Calculated properties

## Li2Co3NbO8 (P63mc, hexagonal), -1.2% strain applied along the [11-20] axis
GGA-PBE results
remark: doubtful
harmonic mean of the directional hole effective masses: 3.772 m₀

## TaNbO5 (Pm, monoclinic), biaxially strained by +1.5% in the (001) plane, cell otherwise fixed
GGA-PBEsol results
remark: doubtful
harmonic mean of the directional hole effective masses: 2.192 m₀

## BiPb2NbO6 (Pmm2)
r²SCAN results
remark: doubtful
harmonic mean of the directional hole effective masses: 1.431 m₀

## HgAlGaSe4 (I-4, tetragonal)
GGA-PBEsol results
harmonic mean of the directional hole effective masses: 0.288 m₀

## magnesium titanium trioxide (R-3, rhombohedral), lattice parameters set to MnTiO3 values
RPBE results
remark: doubtful
harmonic mean of the directional hole effective masses: 2.479 m₀

## copper(I) chromite (C2/m, monoclinic)
PBEsol+U results
remark: doubtful
harmonic mean of the directional hole effective masses: 1.796 m₀

## PbFCl-type BaFCl, at 4.5 GPa
r2SCAN+D4 results
harmonic mean of the directional hole effective masses: 1.359 m₀

## Cs4SnGeCl12 (R-3m, rhombohedral)
GGA-PBEsol results
remark: doubtful
harmonic mean of the directional hole effective masses: 2.170 m₀

## MgZn4S4Se (R3m, rhombohedral), +4.5% strain applied along the [0001] axis
GGA-PBE results
harmonic mean of the directional hole effective masses: 0.572 m₀
E(ε) − E(0): 13.56 meV atom⁻¹
tension-positive uniaxial stress: 4.607 GPa

## LiAlCo4Se8 (F-43m, cubic)
GGA-PBEsol results
remark: doubtful: the gap is so narrow that the bands may be inverted
harmonic mean of the directional hole effective masses: 1.900 m₀

## ordered LiCl0.75Br0.25 (C2/m, monoclinic), ε_biax = +2.4% in the (010) plane
r²SCAN results
remark: doubtful
harmonic mean of the directional hole effective masses: 1.013 m₀

## AlInGa2O6 (R3, rhombohedral)
LDA (VWN) results
remark: doubtful
harmonic mean of the directional hole effective masses: 1.580 m₀